Calculations on the aqueous cleavage of the Hf-O bond of HfF3-OSi(OH)3 (a cluster model of a silicate of Hf) by water (3 further explicit waters, in pure water, hydrolysis) with r²SCAN-D4/SMD//B3LYP-D4 (remark: this method missed its lab check; no saddle was found, so a constrained structure stands in for it; includes the metal's uptake of water; the metal may hold too few waters; forms with a further bridge, which can be much lower, were left out) yield a ΔG_TS relative to the free reactants for Hf–O bond scission at 25 °C of -27.6 kJ mol⁻¹.
With ωB97M-V/C-PCM//B3LYP-D4, we obtain for Ge-H bond oxidation by aqueous HO₂⁻ (SiGe cluster model Ge(SiH₃)₃-H) (3 further explicit waters, etchant at 1 mol/L, one-step oxidation) (remark: this method missed its lab check; probably too high, as this functional overestimates saddles with a long O-O bond) a free-energy barrier from the separated reactants for formation of the Ge–O and H–O bonds with cleavage of the Ge–H and O–O bonds at 25 °C of 132.1 kJ mol⁻¹.
Calculations on the NH₃-assisted Zr-O hydrolysis step in aqueous etching of ZrO₂ (modeled by the Zr(OH)₃-OZr(OH)₃ cluster) (3 further explicit waters, etchant at 1 mol/L, hydrolysis) with LC-ωPBE-D3(BJ)/SMD//B3LYP-D4 (remark: this method missed its lab check; in ωB97M-V/SMD it lies below a neighboring minimum, so is no barrier from that side; includes the metal's uptake of water; the metal may hold too few waters; forms with a further bridge, which can be much lower, were left out) yield a ΔG_TS relative to the free reactants for Zr–O bond scission at 25 °C of -17.9 kJ mol⁻¹.
With ωB97M-V/SMD//B3LYP-D4, we obtain for the wet-chemical oxidation of SiGe by aqueous peracetic acid as modeled at the Si-H bond of the Si(GeH₃)₃-H cluster (3 further explicit waters, etchant at 1 mol/L, one-step oxidation) (remark: this method missed its lab check; probably too high, as this functional overestimates saddles with a long O-O bond) a Gibbs energy of the transition state relative to the separated reactants (Si-O forms, H-O forms, Si-H breaks, O-O breaks and H transfer, 25 °C) of 141.2 kJ/mol.
With ωB97M-V/SMD//B3LYP-D4, we obtain for Ge–Ge oxidation in Ge(GeH₃)₃–GeH₃ (Ge cluster model) by CH3CO3H(aq) (3 further explicit waters, etchant at 1 mol/L, one-step oxidation) (remark: this method missed its lab check; probably too high, as this functional overestimates saddles with a long O-O bond) a Gibbs energy of the transition state relative to the separated reactants (2 Ge-O bonds form, Ge-Ge breaks and O-O breaks, 25 °C) of 150.0 kJ/mol.
With ωB97M-V/C-PCM//B3LYP-D4, we obtain for aqueous-phase oxidation of GeH₃-H at the Ge-H bond by the HO₂⁻ anion (3 further explicit waters, etchant at 1 mol/L, one-step oxidation) (remark: this method missed its lab check; probably too high, as this functional overestimates saddles with a long O-O bond) a Gibbs energy of the transition state relative to the separated reactants (Ge-O forms, H-O forms, Ge-H breaks, O-O breaks and H transfer, 25 °C) of 146.9 kJ/mol.
With ωB97M-V/SMD//B3LYP-D4, we obtain for aqueous-phase Si–Cl bond breaking by F⁻ attack on a Si(SiH₃)₃–Cl cluster representing silicon after halogen etching (no further explicit waters, etchant at 1 mol/L, direct path with no adduct) (remark: this method missed its lab check; no saddle was found, so a constrained structure stands in for it; with so few waters the separated reactants lie too high, so the etchant seems too reactive) a G(TS) − G(separated reactants) at 25 °C for forming Si-F and breaking Si-Cl of 19.2 kJ mol⁻¹.
With PBE0-D3(BJ)/SMD//B3LYP-D4, we obtain for the Br₂-induced oxidation in water of the In–Sb linkage in an InCl₂(H₂O)–SbH₂ cluster representing InSb (3 further explicit waters, etchant at 1 mol/L, one-step oxidation) (remark: this method missed its lab check; in ωB97M-V/SMD it lies below a neighboring minimum, so is no barrier from that side; includes the metal's uptake of water; the metal may hold too few waters) a free-energy barrier from the separated reactants for formation of the In–Br and Sb–Br bonds with cleavage of the In–Sb and Br–Br bonds at 25 °C of 16.2 kJ mol⁻¹.
Calculations on the aqueous cleavage of the Si-F bond of Si(SiH3)3-F (a cluster model of silicon after a halogen's etch) by acid hydrolysis with H3O⁺ (1 further explicit water, etchant at 1 mol/L, direct path with no adduct) with LC-ωPBE-D3(BJ)/SMD//B3LYP-D4 (remark: this method missed its lab check; no saddle was found, so a constrained structure stands in for it; with so few waters the separated reactants lie too high, so the etchant seems too reactive) yield a Gibbs energy at 25 °C of the activated complex (forming Si···O, breaking Si···F, transfer of H) minus that of the isolated reactants of 103.6 kJ mol⁻¹.
Calculations on the aqueous oxidation of the Si-H bond of Si(SiH3)3-H (a cluster model of silicon) by H2O2 with HF (3 further explicit waters, etchant at 1 mol/L, its parts already together, one-step oxidation) with ωB97M-V/C-PCM//B3LYP-D4 (remark: this method missed its lab check; probably too high, as this functional overestimates saddles with a long O-O bond) yield an activation free energy ΔG‡ with respect to the isolated reactants for Si–H/O–O cleavage and Si–O/H–O formation with 4 H transferred at 25 °C of 168.7 kJ mol⁻¹.
Calculations on Si-Si bond oxidation by Br₂ in water (silicon cluster model Si(OH)₃-SiH₃) (3 further explicit waters, etchant at 1 mol/L, one-step oxidation) with r²SCAN-D4/SMD//B3LYP-D4 (remark: this method missed its lab check) yield a Gibbs energy of the transition state relative to the separated reactants (2 Si-Br bonds form, Si-Si breaks and Br-Br breaks, 25 °C) of 38.3 kJ/mol and a ΔG_PC relative to isolated reactants (T = 25 °C) of -345.2 kJ mol⁻¹.
Calculations on aqueous Sn-O scission with OH⁻ as the etching species (Sn(OH)₃-OSn(OH)₃ cluster for SnO₂) (6 further explicit waters, etchant at 1 mol/L, hydrolysis) with PBE0-D3(BJ)/SMD//B3LYP-D4 (remark: this method missed its lab check; in ωB97M-V/SMD it lies below a neighboring minimum, so is no barrier from that side; includes the metal's uptake of water; the metal may hold too few waters; forms with a further bridge, which can be much lower, were left out) yield a ΔG_TS relative to the free reactants for Sn–O bond scission at 25 °C of -109.2 kJ mol⁻¹.
With ωB97M-V/C-PCM//B3LYP-D4, we obtain for H₂O₂-mediated oxidation of the Ge–Ge bond of GeH(SiH₃)₂-GeH₃ (a molecular model of SiGe) in water (3 further explicit waters, etchant at 1 mol/L, one-step oxidation) (remark: this method missed its lab check; probably too high, as this functional overestimates saddles with a long O-O bond) a Gibbs energy of the transition state relative to the separated reactants (2 Ge-O bonds form, Ge-Ge breaks, O-O breaks and 4 H transfers, 25 °C) of 182.1 kJ/mol.
With r²SCAN-D4/SMD//B3LYP-D4, we obtain for the aqueous oxidation of the Si-H bond of SiH(SiH3)2-H (a cluster model of silicon) by Br2 (3 further explicit waters, etchant at 1 mol/L, one-step oxidation) (remark: this method missed its lab check; no saddle was found, so a constrained structure stands in for it) a Gibbs energy of the transition state relative to the separated reactants (Si-O forms, H-Br forms, Si-H breaks, Br-Br breaks and H transfer, 25 °C) of 38.5 kJ/mol.
With ωB97M-V/C-PCM//B3LYP-D4, we obtain for the aqueous oxidation of the Ge-Ge bond of GeH(SiH3)2-GeH3 (a cluster model of SiGe) by peracetic acid (3 further explicit waters, etchant at 1 mol/L, one-step oxidation) (remark: this method missed its lab check; probably too high, as this functional overestimates saddles with a long O-O bond) a Gibbs energy of the transition state relative to the separated reactants (2 Ge-O bonds form, Ge-Ge breaks and O-O breaks, 25 °C) of 167.0 kJ/mol.
With r²SCAN-D4/SMD//B3LYP-D4, we obtain for the aqueous cleavage of the Si-Cl bond of SiH3-Cl by OH⁻ (3 further explicit waters, etchant at 1 mol/L, direct path with no adduct) (remark: this method missed its lab check; no saddle was found, so a constrained structure stands in for it; in ωB97M-V/SMD it lies below a neighboring minimum, so is no barrier from that side) a Gibbs energy at 25 °C of the activated complex (forming Si···O, breaking Si···Cl, transfer of H) minus that of the isolated reactants of 29.4 kJ mol⁻¹.
Calculations on Y–O hydrolysis (cluster: Y(OH)₂(H₂O)-OY(OH)₂(H₂O), model for: Y₂O₃, reagent and solvent: water) (3 further explicit waters, in pure water, hydrolysis) with r²SCAN-D4/SMD//B3LYP-D4 (remark: this method missed its lab check; in ωB97M-V/SMD it lies below a neighboring minimum, so is no barrier from that side; includes the metal's uptake of water; the metal may hold too few waters; forms with a further bridge, which can be much lower, were left out) yield a ΔG_TS relative to the free reactants for Y–O bond scission at 25 °C of -18.6 kJ mol⁻¹.
With ωB97M-V/C-PCM//B3LYP-D4, we obtain for Ge-H bond oxidation by aqueous HO₂⁻ (SiGe cluster model Ge(SiH₃)(OH)₂-H) (3 further explicit waters, etchant at 1 mol/L, one-step oxidation) (remark: this method missed its lab check; probably too high, as this functional overestimates saddles with a long O-O bond) a free-energy barrier from the separated reactants for formation of the Ge–O and H–O bonds with cleavage of the Ge–H and O–O bonds at 25 °C of 92.5 kJ mol⁻¹.
Calculations on the aqueous cleavage of the Hf-O bond of HfF3-OSi(OH)3 (a cluster model of a silicate of Hf) by OH⁻ (3 further explicit waters, etchant at 1 mol/L, hydrolysis) with ωB97M-V/SMD//B3LYP-D4 (remark: this method missed its lab check; no saddle was found, so a constrained structure stands in for it; includes the metal's uptake of water; the metal may hold too few waters; forms with a further bridge, which can be much lower, were left out) yield a ΔG_TS relative to the free reactants for Hf–O bond scission at 25 °C of -85.6 kJ mol⁻¹.
Calculations on the oxidation of the Ge–Si bond in GeH₂(SiH₃)-SiH₃ (a cluster model of SiGe) by aqueous H₂O₂ in the presence of H₃O⁺ (3 further explicit waters, etchant at 1 mol/L, its parts already together, one-step oxidation) with ωB97M-V/C-PCM//B3LYP-D4 (remark: this method missed its lab check; probably too high, as this functional overestimates saddles with a long O-O bond) yield a Gibbs energy of the transition state relative to the separated reactants (Ge-O forms, Si-O forms, Ge-Si breaks, O-O breaks and 2 H transfers, 25 °C) of 139.0 kJ/mol.
With LC-ωPBE-D3(BJ)/SMD//B3LYP-D4, we obtain for the reaction in which solvent water hydrolyzes the Zr–N bond of a Zr(OH)₃-NHZr(OH)₃ cluster mimicking an oxidized zirconium nitride surface (3 further explicit waters, in pure water, hydrolysis) (remark: this method missed its lab check; no saddle was found, so a constrained structure stands in for it; includes the metal's uptake of water; the metal may hold too few waters; forms with a further bridge, which can be much lower, were left out) a ΔG_TS relative to the free reactants for Zr–N bond scission at 25 °C of -90.0 kJ mol⁻¹.
Calculations on the aqueous cleavage of the Si-Cl bond of Si(SiH3)3-Cl (a cluster model of silicon after a halogen's etch) by water (helped by F⁻) (3 further explicit waters, etchant at 1 mol/L, direct path with no adduct) with LC-ωPBE-D3(BJ)/SMD//B3LYP-D4 (remark: this method missed its lab check; no saddle was found, so a constrained structure stands in for it) yield a Gibbs energy at 25 °C of the activated complex (forming Si···O, breaking Si···Cl, transfer of H) minus that of the isolated reactants of 40.7 kJ mol⁻¹.
With r²SCAN-D4/SMD//B3LYP-D4, we obtain for the aqueous cleavage of the Si-O bond of Si(CH3)3-OH (a cluster model of a low-k organosilicate) by H3PO4 (3 further explicit waters, etchant at 1 mol/L, direct path with no adduct) (remark: this method missed its lab check; a structure keeps a stray imaginary mode) a Gibbs energy of the transition state relative to the separated reactants (Si-O forms and Si-O breaks, 25 °C) of 94.0 kJ/mol.
Calculations on Ge–Ge oxidation in Ge(GeH₃)₂F–GeH₃ (Ge cluster model) by CH3CO3H(aq) (3 further explicit waters, etchant at 1 mol/L, one-step oxidation) with ωB97M-V/C-PCM//B3LYP-D4 (remark: this method missed its lab check; probably too high, as this functional overestimates saddles with a long O-O bond) yield a Gibbs energy of the transition state relative to the separated reactants (3 Ge-O bonds form, Ge-Ge breaks, O-O breaks and H transfer, 25 °C) of 143.7 kJ/mol.
With ωB97M-V/SMD//B3LYP-D4, we obtain for the cleavage of the Ti–O bond of the titanium silicate cluster model Ti(OH)₃-OSi(OH)₃ by OH⁻ in water (3 further explicit waters, etchant at 1 mol/L, hydrolysis) (remark: this method missed its lab check; the vibrations don't confirm a saddle; includes the metal's uptake of water; the metal may hold too few waters; forms with a further bridge, which can be much lower, were left out) a ΔG_TS relative to the free reactants for Ti–O bond scission at 25 °C of -14.0 kJ mol⁻¹.
Calculations on the cleavage of the Si–Cl bond in the SiH(SiH₃)₂–Cl cluster model of halogen-etched silicon by OH⁻ in aqueous solution (3 further explicit waters, etchant at 1 mol/L, direct path with no adduct) with ωB97M-V/SMD//B3LYP-D4 (remark: this method missed its lab check; no saddle was found, so a constrained structure stands in for it; in ωB97M-V/SMD it lies below a neighboring minimum, so is no barrier from that side) yield a Gibbs energy at 25 °C of the activated complex (forming Si···O, breaking Si···Cl, transfer of H) minus that of the isolated reactants of 35.4 kJ mol⁻¹.
Calculations on the aqueous oxidation of the Si-B bond of Si(OH)3-BH3⁻ (a cluster model of boron-doped silicon) by H2O2 (3 further explicit waters, etchant at 1 mol/L, one-step oxidation) with ωB97M-V/C-PCM//B3LYP-D4 (remark: this method missed its lab check; probably too high, as this functional overestimates saddles with a long O-O bond) yield a Gibbs energy of the transition state relative to the separated reactants (Si-O forms, B-O forms, Si-B breaks, O-O breaks and H transfer, 25 °C) of 134.7 kJ/mol.
With LC-ωPBE-D3(BJ)/SMD//B3LYP-D4, we obtain for H₃O⁺-assisted hydrolysis of the Zr–N bond of Zr(OH)₃-NHZr(OH)₃ (a model cluster for the oxidized zirconium nitride surface) in water (3 further explicit waters, etchant at 1 mol/L, hydrolysis) (remark: this method missed its lab check; no saddle was found, so a constrained structure stands in for it; includes the metal's uptake of water; the metal may hold too few waters; forms with a further bridge, which can be much lower, were left out) a ΔG_TS relative to the free reactants for Zr–N bond scission at 25 °C of -107.1 kJ mol⁻¹.
With ωB97M-V/SMD//B3LYP-D4, we obtain for the aqueous oxidation of the Ge-H bond of GeH(GeH3)2-H (a cluster model of germanium) by HO2⁻ (1 further explicit water, etchant at 1 mol/L, one-step oxidation) (remark: this method missed its lab check; probably too high, as this functional overestimates saddles with a long O-O bond; with so few waters the separated reactants lie too high, so the etchant seems too reactive) a free-energy barrier from the separated reactants for formation of the Ge–O and H–O bonds with cleavage of the Ge–H and O–O bonds at 25 °C of 128.7 kJ mol⁻¹.
With ωB97M-V/SMD//B3LYP-D4, we obtain for the aqueous cleavage of the Ti-O bond of Ti(OH)3-OTi(OH)3 (a cluster model of TiO2) by NH2OH (by its O) (3 further explicit waters, etchant at 1 mol/L, direct path with no adduct) (remark: this method missed its lab check; in ωB97M-V/SMD it lies below a neighboring minimum, so is no barrier from that side; includes the metal's uptake of water; the metal may hold too few waters; forms with a further bridge, which can be much lower, were left out) a Gibbs energy of the transition state relative to the separated reactants (Ti-O forms and Ti-O breaks, 25 °C) of 26.6 kJ/mol.
With ωB97M-V/C-PCM//B3LYP-D4, we obtain for the aqueous cleavage of the Ga-O bond of Ga(OH)2(H2O)-OSi(OH)3 (a cluster model of a silicate of Ga) by water (3 further explicit waters, in pure water, hydrolysis) (remark: this method missed its lab check; no saddle was found, so a constrained structure stands in for it; includes the metal's uptake of water; the metal may hold too few waters; forms with a further bridge, which can be much lower, were left out) a ΔG_TS relative to the free reactants for Ga–O bond scission at 25 °C of 16.6 kJ mol⁻¹.
Calculations on Ge–Ge oxidation in Ge(GeH₃)₂(OH)–GeH₃ (Ge cluster model) by CH3CO3H(aq) (3 further explicit waters, etchant at 1 mol/L, one-step oxidation) with ωB97M-V/C-PCM//B3LYP-D4 (remark: this method missed its lab check; probably too high, as this functional overestimates saddles with a long O-O bond) yield a Gibbs energy of the transition state relative to the separated reactants (3 Ge-O bonds form, Ge-Ge breaks and O-O breaks, 25 °C) of 135.3 kJ/mol.